Simulation summary

1. LaMg₃Zn₃ in P6₃/m: r2SCAN mean Bader charge (La) 1.25 e, mean Bader charge (Mg) 1.15 e, mean Bader charge (Zn) -1.56 e
2. KSmGeSe₄ in P2₁: r²SCAN+rVV10 mean Bader basin volume (K) 22.1 Å³, mean Bader basin volume (Sm) 18.8 Å³, mean Bader basin volume (Ge) 14.6 Å³, mean Bader basin volume (Se) 36.0 Å³
3. LiTl₂VCl₅ in Cmc2₁: r²SCAN+U+rVV10 electron density of states mass 1.8 m_e, effective density of conduction states at 300 K 5.9e+19 per cm³, distance to the next conduction band of its spin 0.23 eV, distance to the conduction bottom of the other spin 0.00 eV, hole mass 5.1 m_e, hole density of states mass 3.3 m_e
4. CuScOS in P222₁: r²SCAN shifted to the HSE06 gap refractive index at 589 nm (along a) 2.43, refractive index at 589 nm (along b) 2.48, refractive index at 589 nm (along c) 2.42
5. CaPtSbO₆ in P3̄1c: r2SCAN electrons per atom (filled shells, O 2p) 5.0, band centre from the Fermi level (filled shells, O 2p) -3.04 eV
6. MgCo₂In₅ in P4₂/m: r2SCAN bulk modulus 82 GPa
7. ludwigite-type Ni₂CrO₂(BO₃): r²SCAN+U electron mass (along c) 3.1 m_e, electron mass (along a) 5.8 m_e, electron mass (along b) 12 m_e
8. AgAuSe in C2/m: r2SCAN mean Bader charge (Ag) 0.32 e, mean Bader charge (Au) -0.04 e, mean Bader charge (Se) -0.28 e
9. SrPb₂PuO₆ in C2/m: r2SCAN electron density of states mass 11 m_e, effective density of conduction states at 300 K 8.7e+20 per cm³, distance to the next conduction band of its spin 0.00 eV, distance to the conduction bottom of the other spin 0.58 eV, hole mass 4.5 m_e, hole density of states mass 3.8 m_e
10. AgAs₁₅ in P1̄: r²SCAN+rVV10 mean Bader charge (Ag) 0.17 e, mean Bader charge (As) -0.01 e
11. PbIn₂I₂Cl₂ in C2/m: r²SCAN+rVV10 electron mass (along b) 0.34 m_e, electron mass (at 3° from [10−1]) 0.80 m_e, electron mass (at 24° from the normal to the ab plane) 1.5 m_e
12. Ru₂ZnB₂ in Cmmm: r2SCAN shear modulus 99.9 GPa, Young's modulus 260 GPa, Poisson ratio 0.30, density 9.16 g/cm³, hydrostatic bulk modulus 201 GPa, universal anisotropy index 1.1
13. Ca₃InSb₂N in Immm: r²SCAN+rVV10 states at Fermi level with spin-orbit coupling 0.07 per eV per atom
14. NaCaYH6 in P-6: r2SCAN shear modulus 37.7 GPa, Young's modulus 90.1 GPa, Poisson ratio 0.19, density 2.58 g/cm³, hydrostatic bulk modulus 48.6 GPa, universal anisotropy index 0.17
15. CaGa₂Ge in Pnma: r2SCAN unscreened plasma energy of free electrons 2.94 eV, least unscreened plasma energy over polarisations 1.57 eV, lowest plasmon 13.58 eV, sunlight absorbed by an opaque piece 39 %, daylight through a 10 nm film 16 %, width of hyperbolic range 0.00 eV
16. CsHIF₇ in P1̄: r2SCAN electron density of states mass 7.2 m_e, effective density of conduction states at 300 K 4.8e+20 per cm³, distance to the next conduction band 0.00 eV, hole mass 40 m_e, hole density of states mass 22 m_e, effective density of valence states at 300 K 2.6e+21 per cm³
17. Ti₂S₃ in C2/c: HSE06 sizes of the largest moments within atomic spheres (Ti) 0.69 μB
18. C12H15IO6 in P21: r²SCAN+rVV10 calculated least direct gap with spin-orbit coupling 3.98 eV
19. La₂NiGa in P2₁/m: r2SCAN unscreened plasma energy of free electrons 2.36 eV, least unscreened plasma energy over polarisations 1.71 eV, lowest plasmon 12.15 eV, plasmonic quality −ε1/ε2 at 633 nm 0.11, sunlight absorbed by an opaque piece 41 %, daylight through a 10 nm film 25 %
20. Y2Mg2Pd3 in C2/m: r2SCAN states at the Fermi level per eV per atom of its element (Y 4d) 1.00, states at the Fermi level per eV per atom of its element (Pd 4d) 0.13
21. Rb₂Tl₃OsO₆ in C2/m: r2SCAN states at Fermi level with spin-orbit coupling 0.21 per eV per atom
22. CsYAs₂S₇ in C2: r²SCAN+rVV10 shifted to the HSE06 gap calculated onset above band gap 0.30 eV, onset of direct absorption at 10 per μm 3.28 eV, direct absorption at 589 nm 0.00 per μm, efficiency of an ideal solar cell 0.5 μm thick by direct absorption 5.4 %
23. CaScNi₂Ga in Imm2: r2SCAN width of hyperbolic range 0.00 eV, mean interband ε2 from 800 to 2500 nm 28
24. Y₃Ni₄Al₂ in C2/m: r2SCAN elastic constant (C44) 60.2 GPa, elastic constant (C55) 34.7 GPa, elastic constant (C66) 29.8 GPa, elastic constant (C15) -4.8 GPa, elastic constant (C25) -1.6 GPa, elastic constant (C35) 12.0 GPa
25. InPTe4 in P-42c: r²SCAN+rVV10 calculated least direct gap with spin-orbit coupling 0.60 eV
26. Cs2LiNp3O12 in R-3m: r2SCAN mean Bader basin volume (Cs) 39.0 Å³, mean Bader basin volume (Li) 3.1 Å³, mean Bader basin volume (Np) 13.3 Å³, mean Bader basin volume (O) 16.0 Å³
27. Sc₅Mg₂Ir₂Pd in P4/mbm: r2SCAN states at the Fermi level 0.97 per eV per atom
28. AuSnTe₃ in P1̄: r²SCAN+rVV10 mean Bader charge (Au) -0.26 e, mean Bader charge (Sn) 0.66 e, mean Bader charge (Te) -0.13 e
29. Tl₃CeSb₂Se₆ in C2/m: r²SCAN+rVV10 shifted to the HSE06 gap calculated onset above band gap 1.10 eV, onset of direct absorption at 10 per μm 2.52 eV, direct absorption at 589 nm 0.36 per μm, efficiency of an ideal solar cell 0.5 μm thick by direct absorption 12.8 %
30. CaFeRuSi₂ in I4̄m2: r2SCAN electrons per atom (filled shells, Fe 3d) 6.8, band centre from the Fermi level (filled shells, Fe 3d) -2.79 eV, electrons per atom (filled shells, Ru 4d) 7.6, band centre from the Fermi level (filled shells, Ru 4d) -2.79 eV, electrons per atom (filled shells, Si 3p) 3.2, band centre from the Fermi level (filled shells, Si 3p) -3.43 eV
31. FeTi(PO₄)₂ in P2₁/m: r²SCAN+U shear modulus 45.2 GPa, Young's modulus 107 GPa, Poisson ratio 0.18, density 3.41 g/cm³, hydrostatic bulk modulus 54.7 GPa, universal anisotropy index 0.55
32. CeYSe₃ in Cmcm: r²SCAN+rVV10 mean Bader basin volume (Ce) 21.1 Å³, mean Bader basin volume (Y) 14.9 Å³, mean Bader basin volume (Se) 32.9 Å³